Task: estimate the r2SCAN+rVV10 with HSE06 band edges result for orthorhombic ZrSi(111) deposited on rhombohedral RbSmSe<sub>2</sub>(10-14) (remark: this method failed a lab check: a barrier's change between two metals on one substrate; 4f levels left out).
Answer: E<sub>c</sub> − E<sub>F</sub> at the interface 0.84 eV and E<sub>F</sub> − E<sub>v</sub> at the interface 1.67 eV

Task: estimate the r2SCAN+rVV10 result for double-layer MnPS<sub>3</sub> (remark: this method failed a lab check: work of separation).
Answer: ideal work of separation 0.247 J/m^2

Q: What does r2SCAN+rVV10 give for Fm-3m GeTe(100) on Ia-3 Gd2O3(110)?
A: The work of separation W<sub>sep</sub> is 0.88 J/m^2, the shortest film–substrate distance is 1.86 Å and the interfacial dipole is 1.89 eV.

Task: estimate the DFT-r2SCAN result for crystalline W3Cr on amorphous Al2O3 with 4.5 O/nm² between them (remark: a learned potential made the glass; this method failed its lab check).
Answer: effective metal work function 4.367 eV

Task: estimate the r2SCAN+rVV10 result for Ir(001) bonded to Ta<sub>2</sub>O<sub>5</sub>(100).
Answer: equilibrium interfacial distance d<sub>0</sub> 1.66 Å

Q: What does DFT-HSE06 give for O as an interstitial at the interface of C49-TiSi2(010) on Si(001) (1.69×10¹⁴ per cm²) (remark: another sort of site lies lower; the contact is strongly strained; an idealized interface; the same calculation in r2SCAN failed its lab check)?
A: The ΔE<sub>seg</sub> (bulk Si → interface) is -0.84 eV, the segregation energy from bulk C49-TiSi<sub>2</sub> is -3.28 eV and the partition energy, bulk C49-TiSi<sub>2</sub> minus bulk Si is 2.45 eV.

Task: estimate the r2SCAN with HSE06 band edges result for crystalline Hf3ScN4 on amorphous Al2O3 with 7 O/nm² between them (remark: a learned potential made the glass; doubtful).
Answer: E<sub>F</sub> − E<sub>v</sub> at the interface 3.421 eV

Task: estimate the r2SCAN+rVV10 result for orthorhombic SrGa<sub>2</sub>Te<sub>4</sub>(010) covered by cubic MgAg(100).
Answer: shortest film–substrate distance 2.79 Å and interfacial dipole 0.93 eV

Task: estimate the r2SCAN+rVV10 with HSE06 band edges result for cubic Mg<sub>2</sub>Ge(110)/cubic BP(110).
Answer: E<sub>v</sub>(Mg<sub>2</sub>Ge) - E<sub>v</sub>(BP) 0.70 eV and E<sub>c</sub>(Mg<sub>2</sub>Ge) - E<sub>c</sub>(BP) -0.83 eV

Q: What does r2SCAN+rVV10 with HSE06 band edges give for F-43m TiPtSn(110) on Fd-3m ZnGa2O4(110)?
A: The E<sub>v</sub>(TiPtSn) - E<sub>v</sub>(ZnGa<sub>2</sub>O<sub>4</sub>) is 3.23 eV and the E<sub>c</sub>(TiPtSn) - E<sub>c</sub>(ZnGa<sub>2</sub>O<sub>4</sub>) is 0.01 eV.

Task: estimate the DFT-r2SCAN result for the c-BN(110)/Er<sub>5</sub>Si<sub>3</sub> interface.
Answer: areal energy density of the interface 2.63 J/m^2

Task: estimate the HSE06 + spin-orbit coupling result for the junction between InGaAs (In content 87.5%) and GaAsSb (Sb content 68.75%) on a (001) InP substrate.
Answer: E<sub>c</sub>(GaAs<sub>0.3125</sub>Sb<sub>0.6875</sub>) - E<sub>c</sub>(In<sub>0.875</sub>Ga<sub>0.125</sub>As) 0.734 eV, E<sub>v</sub>(In<sub>0.875</sub>Ga<sub>0.125</sub>As) - E<sub>v</sub>(GaAs<sub>0.3125</sub>Sb<sub>0.6875</sub>) -0.452 eV, theoretical band gap E<sub>g</sub> of In<sub>0.875</sub>Ga<sub>0.125</sub>As 0.369 eV and theoretical band gap E<sub>g</sub> of GaAs<sub>0.3125</sub>Sb<sub>0.6875</sub> 0.652 eV